Calculated properties

We ran PBEsol on the neutral Li interstitial in zinc-blende ZnSe in No. 216 (supercell size: 32 atoms) and found that its displacement d_max of the most displaced host atom is 0.072 Å.

We ran GFN1-xTB (tight binding) on Si4Ge3C in No. 215 and found that its density of states N(E) averaged over approximately E_F ± 0.4 eV is 0.168 states/eV per atom.